Simulation summary

Task: estimate the DFT (r2SCAN) result for an O atom (bonded to 1 In and 2 Ga; 3.47 Å from the defect) at an O vacancy holding one H (charge +1; as H on metal; the missing O was bonded to 2 In and 1 Ga; nearest metals Ga at 1.9 Å, In at 2.1 Å, In at 2.5 Å, Ga at 3.5 Å and In at 3.5 Å) in amorphous InGaZnO4 generated with a cooling rate of 270 K/ps (remark: not checked against measurements; a learned potential made the glass; without the cell's charged background, about 0.2 eV higher per unit of positive charge; with the core hole its sign may differ).
Answer: O 1s binding energy shift in the initial-state approximation, relative to the O mean in the pristine film -0.17 eV and O 1s BE shift (initial state only, same atom, defective minus pristine) 0.06 eV